Simulation summary

With LDA on rescaled PBEsol geometries, we obtain for a (01-14) slab of Co (P63/mmc) (non-reconstructed, misoriented from the (0001) plane) (remark: not checked against measurements) a work function φ of 4.87 eV. Experiment gives Co (phase not stated) a work function of 5 eV (typical literature value).
Calculations on the (100) surface of HfSi (Pnma) (outer planes as cut: Si/Hf/Hf/Si at depths of 0.0/0.9/1.9/2.8 Å, axes: 6.9 × 3.8 × 5.2 Å) with rev-vdW-DF2 (remark: not checked against measurements) yield a work function φ of 4.96 eV.
With optB88-vdW//rev-vdW-DF2, we obtain for a (310) slab of CuAl (C2/m) (outer planes as cut: Al/Cu/Al/Cu at depths of 0.0/0.3/0.7/0.9 Å, axes: 12.1 × 4.1 × 6.9 Å) (remark: not checked against measurements) a work function φ of 4.68 eV.
Calculations on a (501) slab of Rh (Fm-3m) (non-reconstructed, misoriented from the (100) plane) with DFT-PBEsol (remark: not checked against measurements) yield a work function φ of 4.98 eV. Measurements on Rh (Fm-3m) find a work function of 4.6 eV (photoelectric).
Calculations on the (2 1 -1) face of WSi2 (C11b structure, unreconstructed, vicinal to (110), second lowest-energy edge termination in PBEsol at midway chemical potentials, whose least coordinated atom is Si with 5 neighbours, with 1 more Si atom per period than the crystal and its terraces would have) with RPBE on rescaled PBEsol geometries (remark: not checked against measurements) yield a work function φ of 4.94 eV.
Calculations on a (321) slab of Mo (Im-3m) with rev-vdW-DF2 (remark: not checked against measurements) yield a work function φ of 4.46 eV. In the lab, it shows a work function of 4.14 eV ((321) face, relative to emitter average, field emission).
With DFT-PBEsol, we obtain for one layer of pseudomorphic Cu on Ta(110) (remark: the added element's arrangement is assumed) a work function φ of 3.87 eV.
Calculations on the (243) surface of Cu (Fm-3m) (unreconstructed, vicinal to (111)) with LDA on rescaled PBEsol geometries (remark: not checked against measurements) yield a work function φ of 4.86 eV. Experiment gives Cu (Fm-3m) a work function of 4.7 eV (approximate value, photoelectric).